{"formula": "Si", "case": "neutral Cu(i) center, 32-atom host supercell", "xc": "GGA-PBE", "remark": "doubtful", "net spin magnetisation per cell [μ_B]": 0.000, "maximum local spin moment [μ_B]": 0.000}
{"formula": "rhombohedral BiSbSeTe2", "sg": "R3m, rhombohedral", "case": "ultrathin sheet, number of layers: 3", "xc": "PBE0@PBE", "calculated E_gap [eV]": 0.92}
{"formula": "Cd2PI", "sg": "P3m1", "case": "(11-20) surface, 4.3 Å film", "xc": "r²SCAN", "mean nearest-neighbor separation [angstrom]": 2.554, "vertical distance between the film's topmost and bottommost nuclei [angstrom]": 3.013, "separation of the closest pair of atoms [angstrom]": 2.448}
{"formula": "CoNiTi2O6", "sg": "R3", "case": "neutral Ti vacancy (site 2 of 2), 40-atom cell", "xc": "PW91", "remark": "not the ground state", "net spin magnetisation per cell [μ_B]": 20, "maximum local spin moment [μ_B]": 2.753}
{"formula": "orthorhombic Si3Sn", "sg": "Pmn21, orthorhombic", "xc": "SevenNet-l3i5 (machine-learned potential)", "mean atomic volume [Å^3/atom]": 23.9}
{"formula": "MgGeN2", "sg": "R3m", "case": "(11-20) surface, 6.4 Å film", "xc": "GGA-PBEsol", "E_vac − E_CBM [eV]": 4.08}
{"formula": "VTaO4", "sg": "Cmmm", "case": "(100) surface, 13.2 Å film", "xc": "LDA", "density of states within about 0.2 eV of the Fermi energy [states/eV per atom]": 0.433, "DOS spin polarization near EF [%]": 66.39, "maximum local spin moment [μ_B]": 1.870}
{"formula": "CdZnBr4", "sg": "C2/m", "case": "sheet, 2 layers", "xc": "PBE+D3", "calculated E_gap [eV]": 3.11}
{"formula": "rock salt CZr", "case": "(110) facet, 8.3 Å thick film", "xc": "LDA", "density of states within about 0.2 eV of the Fermi energy [states/eV per atom]": 0.483}
{"formula": "Li3Al2GaO6", "sg": "C2/m", "case": "neutral Ga-on-Al antisite, 48-atom cell", "xc": "r²SCAN", "calculated widest gap in the density of states around EF [eV]": 6.024, "calculated HOMO-LUMO gap [eV]": 6.024}
{"formula": "cubic Al4MgO8Zn", "sg": "F-43m, cubic", "xc": "LDA+U", "CBM effective mass [m₀]": 0.38}
{"formula": "Ag", "case": "(001) facet, 10.1 Å thick film", "xc": "SCC-DFTB (tight binding)", "surface energy γ [J/m2]": 1.20, "experiment": "Ag (Fm-3m): mean surface energy 1.14 J/m² (crystal-vapour)"}